{"compound": "LaV₃O₉", "space_group": "P2₁/m, No. 11", "method": "PBE+U", "ΔEf [eV/atom]": -2.70}
{"compound": "CuHfTiBi3", "space_group": "Pmm2", "method": "DFT (PBEsol)", "ΔEf [eV/atom]": -0.09}
{"compound": "LaLuO3", "space_group": "P3m1", "method": "r2SCAN meta-GGA", "ΔEf [eV/atom]": -3.73}
{"compound": "In₆NP₃Sb₂", "space_group": "P3m1, No. 156", "method": "MACE-MPA-0 (machine-learned potential)", "ΔEf [eV/atom]": 0.00}
{"compound": "SrSc₂TiO₆", "space_group": "R32, No. 155", "method": "DFT (PBEsol)", "ΔEf [eV/atom]": -3.16}
{"compound": "Ge4SSeTe2", "space_group": "C2/m", "method": "MACE-MPA-0 (machine-learned potential)", "ΔEf [eV/atom]": -0.14}
{"compound": "HfTaSe₄", "system": "2D sheet", "method": "DFT (PBE)", "ΔEf [eV/atom]": -1.08}
{"compound": "WMoTe₄", "system": "2D sheet", "method": "r2SCAN meta-GGA", "remark": "doubtful: it includes the strain energy of another functional's geometry", "ΔEf [eV/atom]": -0.20}
{"compound": "Cd₃HgSe₄", "space_group": "Pm, No. 6", "method": "PBE+D4", "ΔEf [eV/atom]": -0.44}
{"compound": "La₂ScFeO₆", "space_group": "P4/mmm, No. 123", "method": "DFT (PBE)", "ΔEf [eV/atom]": -2.83}
{"compound": "MgSnSb2", "space_group": "R3m", "method": "DFT (PBEsol)", "ΔEf [eV/atom]": -0.06}
{"compound": "Pd2RuPtGe4", "space_group": "Pm", "method": "MACE-MPA-0 (machine-learned potential)", "ΔEf [eV/atom]": -0.43}
{"compound": "BaSr₂Pb₃O₉", "space_group": "P4/mmm, No. 123", "method": "DFT (PBEsol)", "ΔEf [eV/atom]": -1.73}
{"compound": "AgCu₄Al₅", "space_group": "C2/m, No. 12", "method": "DFT-LDA", "remark": "doubtful: it includes the strain energy of another functional's geometry", "ΔEf [eV/atom]": -0.19}
{"compound": "WMoIrPt", "space_group": "Pmm2, No. 25", "method": "DFT (PBE)", "ΔEf [eV/atom]": -0.32}
{"compound": "HfVN2", "space_group": "P4/mmm", "system": "spins ferromagnetic", "method": "r2SCAN+rVV10", "remark": "doubtful: it includes the strain energy of another functional's geometry", "ΔEf [eV/atom]": -1.70}
{"compound": "IrCo7", "space_group": "Fmmm", "method": "r2SCAN meta-GGA", "remark": "doubtful: it includes the strain energy of another functional's geometry", "ΔEf [eV/atom]": 0.00}
{"compound": "Co₃GeSi₄", "space_group": "R3, No. 146", "method": "r2SCAN+rVV10", "ΔEf [eV/atom]": 0.10}
{"compound": "GaAlSe₃", "space_group": "C2/m, No. 12", "method": "SevenNet-0 (machine-learned potential)", "ΔEf [eV/atom]": -0.66}
{"compound": "MgZn4S5", "space_group": "R3m", "method": "SevenNet-0 (machine-learned potential)", "ΔEf [eV/atom]": -0.93}
{"compound": "W₄Se₅Te₃", "space_group": "P3m1, No. 156", "method": "PBE+D3(BJ)", "ΔEf [eV/atom]": -0.36}
{"compound": "W₂MoGeSi₅", "space_group": "I4mm, No. 107", "method": "DFT (PBE)", "ΔEf [eV/atom]": -0.30}
{"compound": "Ge₂V₂Te₅", "space_group": "P3̄m1, No. 164", "method": "DFT-LDA", "ΔEf [eV/atom]": -0.07}
{"compound": "Fe₃Co₂Mn", "space_group": "P4/mmm, No. 123", "method": "DFT (PBE)", "ΔEf [eV/atom]": 0.01}